With transition-state theory on r2SCAN+rVV10 (no better than guessing on published processes), we obtain for the initial uptake of tricarbonyl(1,3-cyclohexadiene)ruthenium after the inhibitor 3-hexyne (100 Pa; a layer with a one-molecule gap in each cell wherever it stays) on clean Ru(0001) vs. SiOCH modelled as methylated a-SiO2 with 2.8 Si-CH3/nm² and 1.4 OH/nm² (partial pressure of the precursor: 10 Pa) (remark: this method missed its lab check on sticking probabilities; first steps on ideal surfaces, not a film's selectivity; one patch of a glass that a learned potential made; the limits are for a further step that takes 1 s or no time; the slab may have a lower form; this approach missed its lab check on selectivity; uptake on Ru(0001) is rough) a log10 uptake-rate ratio, Ru(0001) over SiOCH, at 150 °C (lower bound) of 9.0, a log10 uptake-rate ratio, Ru(0001) over SiOCH, at 250 °C (lower bound) of 7.1, a log10 uptake-rate ratio, Ru(0001) over SiOCH, at 350 °C (lower bound) of 5.8, an upper limit of the log10 uptake-rate ratio Ru(0001)/SiOCH at 150 °C of 10.0, an upper limit of the log10 uptake-rate ratio Ru(0001)/SiOCH at 250 °C of 9.1 and an upper limit of the log10 uptake-rate ratio Ru(0001)/SiOCH at 350 °C of 7.3.